Calculated properties

Pd₂AuGa₂ (space group P4/mbm, no. 127) by r2SCAN -> mean ε2 over 800–2500 nm (interband only, no Drude term) 25
Sr₆Bi₂Ga₁₂O₂₇ (space group R3, no. 146) by r2SCAN -> energy above hull (E_hull) 0.0 meV atom⁻¹, crystal binding energy relative to isolated atoms 5.03 eV atom⁻¹, ρ 5.33 g cm⁻³, formation enthalpy with spin-orbit coupling -2.330 eV atom⁻¹
Mn₂PdAu (space group Pmmm, no. 47) by r2SCAN -> Fermi-level density of states g(EF) in the presence of SOC 0.34 per eV per atom
La₇In (space group Fm-3m, no. 225) by r2SCAN -> σ_abs/V for a small spherical nanoparticle in water at λ = 400–700 nm 14 μm²/μm³, σ_abs/V for a small spherical nanoparticle in water at λ = 700–1350 nm 3.0 μm²/μm³